Simulation summary

- RuCl(CO)* fragmentation step giving RuCl* + CO* on a RuAl(110) slab with an Al/Ru mixed termination: rev-vdW-DF2 (remark: this method puts whole depositions too far uphill) reaction energy E_rxn, non-interacting separate adsorbates -0.28 eV
- SiHCl3* → SiHCl2* + Cl* on Si-terminated CoSi2(111) with 9.0 Cl nm⁻² preadsorbed, 1.12 nm² cell: RPBE//rev-vdW-DF2 (remark: not checked against measurements; the surface itself rearranges; the layer rearranges into a higher form than its reference, and a lower one may exist; may include a further rebuilding of the surface) reaction energy E_rxn, non-interacting separate adsorbates 3.75 eV
- germanium (100) surface in the 2×1 reconstruction with one hydrogen atom at each end of every dimer, etch step (*Ge)2GeI2 → the surface without it + GeI2(g) (GeI2 leaving; once the site has reacted with 1 HI), 1.28 nm² cell: r²SCAN+rVV10 (remark: not checked against measurements) reaction energy to the adsorbed final state, before desorption 1.61 eV
- dissociation of adsorbed N2O into adsorbed NO and N on the Rh(111) surface precovered with 1.9 MeCp ligands per nm², 1.57 nm² cell: optB88-vdW//rev-vdW-DF2 (remark: not checked against measurements) reaction energy E_rxn, non-interacting separate adsorbates -1.65 eV
- amorphous SiO2 surface with 1.4 free OH/nm², etch step (*O)3Si(OH) + HF(g) + NH3(g) → (*O)3SiF + H2O(g) + NH3(g) (HF replacing OH, with NH3 as the proton's relay), at the Si that starts bonded to O at 1.62, O at 1.64, O at 1.64 and O at 1.66 Å, whose 1.62 Å bond breaks, 1.45 nm² cell: HSE06-D3(BJ)//r²SCAN+rVV10 (remark: not checked against measurements; one patch of a glass that a learned potential made; one site of one small amorphous model; other bonds change too; the surface is metastable, as it has a lower form) net energy change from isolated reactants to isolated products -0.38 eV
- the reaction CH3C(CH2)NC(CH2)NC(CH3)CH3* → CH3C(CH2)NC(CH2)NC(CH2)CH3* + H* on Al/Cu-terminated η2-CuAl(001) (axes b < c < a): rev-vdW-DF2 (remark: not checked against measurements) reaction energy E_rxn, non-interacting separate adsorbates 0.14 eV
- the reaction CH3CH2I* → CH3CHI* + H* on Ir(111) precovered with 11.6 F per nm², 1.03 nm² cell: RPBE//rev-vdW-DF2 (remark: not checked against measurements) reaction energy E_rxn, non-interacting separate adsorbates 0.63 eV
- step from cyclo[C(O)CH2CH2CCHCH2CH2CH]* and O* (initial state) to cyclo[C(O)CCH2CH2CHCCH2CH2]* and OH* (final state) on the Pt(111) facet: r²SCAN+rVV10//rev-vdW-DF2 (remark: not checked against measurements) reaction energy E_rxn, non-interacting separate adsorbates -0.09 eV
- silicon (100) surface in the 2×1 reconstruction with one hydrogen atom at each end of every dimer, etch step (*Si)2(*SiH)SiH + F2(g) → (*Si)2SiHF + *SiHF (F2 breaking the Si-Si dimer bond; biaxially strained by -2%), 1.14 nm² cell: RPBE//r²SCAN+rVV10 (remark: not checked against measurements; the molecule's second half may instead land elsewhere or escape) product energy relative to the separated reactants -6.87 eV
- COH* dissociation into OH* and C* on the Si/Ti-terminated Ti5Si3(0001) surface: r²SCAN+rVV10//rev-vdW-DF2 (remark: not checked against measurements; run without spin, with rev-vdW-DF2's change with spin added; the program warned about an electronic state; an adsorbed atom has sunk below the surface) reaction energy E_rxn, non-interacting separate adsorbates -4.85 eV
- adsorbate-free In0.5Ga0.5As(110), etch step *Ga + *AsH2 + HCl(g) → *Ga-Cl + AsH3(g) (HCl turning AsH2 into AsH3, with its Cl going to Ga; once the site has reacted with 2 HCl), 1.46 nm² cell: r²SCAN+rVV10 (remark: not checked against measurements; other bonds change too; the alloy is an ordered stand-in) reaction energy ΔE at the most favourable site found (isolated reactants to isolated products) -0.78 eV
- reaction ScI2(a) + H(a) → ScI(a) + HI(a) on Sc/Si-terminated (010) ScSi (axis setting c < a < b): RPBE//rev-vdW-DF2 (remark: this method puts whole depositions too far uphill) reaction energy E_rxn, non-interacting separate adsorbates 3.05 eV
- the reaction CCHCHCHCHCC* → CHCHCHC* + CHCC* on Al/Cu-terminated θ-CuAl2(101): r²SCAN+rVV10//rev-vdW-DF2 (remark: not checked against measurements; the surface itself rearranges) reaction energy E_rxn, non-interacting separate adsorbates 0.11 eV
- otherwise H-covered 2×1 surface of 3C-SiC(001), reaction SiH2Cl* + H* → SiH2* + HCl(g) (elimination from an adsorbed fragment; the group's Cl leaves with the other site's H, and its Si atom bonds to that site) at the two atoms of one dimer (Si-SiH2Cl and Si-H), 1.52 nm² cell: HSE06-D3(BJ)//r²SCAN+rVV10 (remark: not checked against measurements; other bonds change too) ΔE_rxn (separated products) 2.85 eV, surface reaction energy excluding product desorption 2.57 eV, ΔE_des of the gaseous product 0.28 eV
- elementary step Zr(CH3)2* → Zr(CH3)* + CH3* over silicon-terminated ZrSi2(021) indexed with c < a < b: r²SCAN+rVV10//rev-vdW-DF2 (remark: this method puts whole depositions too far uphill) reaction energy E_rxn, non-interacting separate adsorbates -0.79 eV
- cleavage of adsorbed NiCl2 to adsorbed NiCl plus adsorbed Cl on Ni-terminated δ-Ni2Si(100) (b < a < c) precovered to 22.9 Ni per nm², 1.05 nm² cell: rev-vdW-DF2 (remark: this method puts whole depositions too far uphill; a bond is so stretched that an adsorbate may be little more than its pieces; an adsorbed state may be short-lived; it may split as it lands) reaction energy E_rxn, non-interacting separate adsorbates -0.18 eV
- reaction SiHN(CH3)2* → N(CH3)2* + SiH* on Mo/Si-terminated tetragonal MoSi2(110): rev-vdW-DF2 (remark: not checked against measurements) reaction energy E_rxn, non-interacting separate adsorbates 0.12 eV
- β-Si3N4(0001) slab capped with 6.0 OH/nm² and 6.0 NH/nm², etch step (*N)2SiF2 + HF(g) → (*N)SiF3 + *NH (HF breaking the Si-N back bond; once the site has reacted with 1 HF; the site also has a dative bond to *NH2), 1.50 nm² cell: RPBE//r²SCAN+rVV10 (remark: not checked against measurements; other bonds change too; the surface is metastable, as it has a lower form) reaction energy from separated reactants to product at the most favorable site found -1.78 eV
- Co(tmeda)(C2H5)Cl(ads) + H(ads) → Co(tmeda)Cl(ads) + C2H6(ads) on Co(0001), tmeda: tetramethylethylenediamine: optB88-vdW//rev-vdW-DF2 (remark: this method puts whole depositions too far uphill; a pose with a barely broken bond is lower) reaction energy E_rxn, non-interacting separate adsorbates -0.96 eV
- the reaction Ni(CH2CHCH2)(CH2CHCH)* → Ni(CH2CHCH2)* + CH2CHCH* on Al-terminated NiAl(100): RPBE//rev-vdW-DF2 (remark: this method puts whole depositions too far uphill) reaction energy E_rxn, non-interacting separate adsorbates -0.49 eV
- Si0.5Ge0.5(100)-(2×1) slab with every dimer atom bonded to a single H, etch step F2(g) → 2 F (together on its neighbour Si), with the surface's Ge-Si and Si-H parted, and Ge-H formed (the first reaction of F2 near the Ge-Si dimer bond of (*Si)2(*SiH)GeH), at a site where one Ge atom starts bonded to H at 1.54, Si at 2.40, Si at 2.41, Si at 2.44 Å, 1.22 nm² cell: rev-vdW-DF2//r²SCAN+rVV10 (remark: not checked against measurements; one random arrangement of the alloy; other bonds change too) reaction energy relative to the separated reactants -7.15 eV
- reaction Hf(CH3O)(MeCp)2(CH3)* → Hf(cyclo[C(CH2)CHCHCHCH])(CH3O)(MeCp)(CH3)* + H* on Si-terminated HfSi(210) (axes b < c < a): RPBE//rev-vdW-DF2 (remark: this method puts whole depositions too far uphill; an adsorbate's ring lies on the surface, and has nearly left its metal) reaction energy E_rxn, non-interacting separate adsorbates 0.48 eV
- bare monoclinic WO3(001), etch step *OH + *OH → *O + H2O(g) (H2O forming from OH and a neighbouring OH; once the site has reacted with 2 HCl), 1.08 nm² cell: RPBE//r²SCAN+rVV10 (remark: not checked against measurements; the initial surface may have a lower form) reaction energy including product desorption 0.43 eV
- N,N'-dimethylacetamidinate detachment from adsorbed Zn(Me-amd)(C2H5) on nickel (111), leaving Zn(C2H5)* and Me-amd*, Me-amd: N,N'-dimethylacetamidinate: optB88-vdW//rev-vdW-DF2 (remark: this method puts whole depositions too far uphill) reaction energy E_rxn, non-interacting separate adsorbates -0.31 eV